crystal & case & method & remark & result \\
\hline
the gas-phase dissociative electron attachment e⁻ + GeMe3(OtBu) → GeMe2(OtBu)⁻ + CH3 & - & PBE0-D3(BJ)//ωB97X-D3(BJ) & not checked against measurements & thermodynamic threshold energy at 0 K 1.80 eV \\
polar orthorhombic (Pca21) ZrO2 with Lu on 6.25% of the cation sites and Ta on 6.25% of the cation sites & stress-free, one quasi-random Zr28Lu2Ta2O64 cell, uniform polarization reversal with the polar and spacer layers swapping roles & r2SCAN+rVV10 & the band's highest image may be no saddle; another path to the same state is lower & V‡ per cation site 36.93 Å³; computed band-gap energy (at the transition state) 4.63 eV \\
the gas-phase dissociative ionization e⁻ + Cu(acac)(OH2) → Cu(acac)⁺ + H2O + 2 e⁻ & acac: acetylacetonato & B2GP-PLYP-D3(BJ)//ωB97X-D3(BJ) & not checked against measurements; the double hybrid and the other functionals disagree & thermodynamic threshold energy at 0 K 9.10 eV \\
amorphous In-Ga-Zn oxide (In:Ga:Zn = 3:1:2) & Zn atom (neighbours O at 1.97, 1.99 and 1.99 Å; H at 1.63 Å; nearest metal Zn at 2.84 Å; 1.63 Å from the defect) at interstitial H (charge -1; as H on metal; nearest metals Zn at 1.6 Å, Zn at 1.7 Å, Ga at 3.1 Å, In at 3.3 Å and In at 3.3 Å) & HSE06 on r2SCAN geometries & such values missed their lab check; a learned potential made the glass; usually not the lowest form at this charge; the sign means little, as η is near 1 & C_Q(⁶⁷Zn) 13.7 MHz; quadrupole asymmetry parameter η 0.87 \\